DFT results

Calculations on the tin tungsten oxide SnWO5 (space group Pm) (uniaxial [001] strain of -3.6%, laterally clamped) with DFT (PBE) yield an average nearest-neighbor distance ⟨d_NN⟩ of 1.901 angstrom, a shortest W–neighbor distance in the first coordination shell of 1.800 angstrom and a maximum distance from W to its first-shell neighbors of 2.025 angstrom.

With DFT (PBEsol), we obtain for the yttrium gallium aluminum oxide YGaAl2O6 (space group Pm) a calculated minimum vertical band gap of 2.119 eV.

Calculations on an atomically thin sheet of gold fluoride AuF2 with DFT (PBEsol) yield a workfunction of 6.2 eV.

With DFT (PBE), we obtain for NbW intermetallic (space group Cmmm) (uniaxial strain ε = +0.75% along [010]) a mean atomic volume of 17 Å^3/atom.

Calculations on dhcp Al with DFT (PBEsol) yield a softest optical mode frequency at q = 0 (negative if unstable) of 84.65 1/cm.

Calculations on ordered Cs0.5Rb0.5H (space group P4/mmm) with DFT (PBE) yield a ΔH_f of -0.1 eV/atom.

Calculations on ordered Ta0.5Nb0.5C (space group P-6m2) (in the unit cell of TaNbN2) with DFT (PBEsol) yield an average nearest-neighbor distance ⟨d_NN⟩ of 2.194 angstrom and an average distance from the C site to its 6 nearest neighbors of 2.195 angstrom.

Calculations on the calcium zirconium molybdenum oxide CaZrMoO6 (space group P312) with HSE06@PBE yield a calculated minimum vertical band gap of 4.710 eV.

Calculations on WMoTe4 (space group P-6m2) (+3% biaxial strain in the (0001) plane) with PBE0@PBE yield a calculated VBM–CBM gap of 1.6 eV.

Calculations on YGa2Al3N6 (space group Cm) with DFT (PBEsol) yield a ΔH_f of -1.2 eV/atom.

With DFT (PBE), we obtain for w-AlN ((10-10) in-plane biaxial strain of -2.4%, no out-of-plane cell relaxation) a reciprocal of the direction-averaged inverse hole effective mass of 0.675 m₀, a strain energy E_s of 18.60 meV per atom and an average in-plane normal stress (+ tensile, − compressive) of -12.06 GPa.

With DFT (LDA), we obtain for the lanthanum scandium iron oxide La2ScFeO6 (space group P4/mmm) (P = 9 GPa) a density of electronic states g(E) within roughly 0.2 eV on either side of the Fermi level of 0.382 states/eV per atom, an electron spin polarization in an energy window around E_F of -78.68 % and a largest on-site spin moment of 1.937 Bohr magnetons.

Calculations on MgZn7O8 (space group P3m1) with PBE+D3(BJ) (remark: doubtful: it includes the strain energy of another functional's geometry) yield a ΔH_f of -1.7 eV/atom.

With hybrid DFT (HSE06), we obtain for ordered Hg0.375Zn0.625Se (space group Pm) (+2% biaxial strain parallel to (001)) a calculated minimum vertical band gap of 0.879 eV.

Calculations on VCr2Sn intermetallic (space group Ama2) with DFT (PBE) yield a density of states at the Fermi level of 0.432 states/eV per atom.

With PET-MAD-S 1.6 (machine-learned potential), we obtain for ZrSi3C4 (space group Pm) (P = 3 GPa) a mean atomic volume of 13 Å^3/atom.

With DFT (PBEsol), we obtain for an atomically thin sheet of indium telluride InTe an E_vac − E_CBM of 3.8 eV.

Calculations on the strontium calcium manganese oxide SrCaMn2O5 (space group Pmmm) with DFT (PBEsol) yield a density of electronic states g(E) within roughly 0.2 eV on either side of the Fermi level of 0.126 states/eV per atom, an electron spin polarization in an energy window around E_F of 33.42 % and a largest on-site spin moment of 3.170 Bohr magnetons.

Calculations on the titanium carbide Ti4C3 (space group R-3m) (-1.5% biaxial strain parallel to (10-10)) with DFT (PBEsol) yield a mean atomic volume of 12 Å^3/atom.

Calculations on ordered Sn0.5Ge0.5Se (space group Pmc21) (uniaxial strain ε = -1% along [100]) with rev-vdW-DF2 yield a reciprocal of the direction-averaged inverse hole effective mass of 0.358 m₀, a strain energy E_s of 0.383 meV per atom and a stress along the uniaxial loading direction (positive for tension) of -0.447 GPa.

Calculations on the lanthanum lutetium oxide LaLuO3 (space group P3m1) (uniaxial [0001] strain of +1.6%, laterally clamped) with PBE+D3(BJ) yield a strain energy E_s of 1.785 meV per atom and a stress along the uniaxial loading direction (positive for tension) of 2.305 GPa.

Calculations on CSi2O6 (space group C222) with DFT (PBEsol) yield a softest optical mode frequency at q = 0 (negative if unstable) of -149.8 1/cm.

With TASK, we obtain for the indium gallium aluminum phosphide InGaAlP3 (space group P3m1) (-1% biaxial strain parallel to (0001)) an electron band mass of 0.39 m₀.

With PET-OMAD-S (machine-learned potential), we obtain for the indium aluminum antimonide InAl2Sb3 (space group P3m1) a mean atomic volume of 31 Å^3/atom.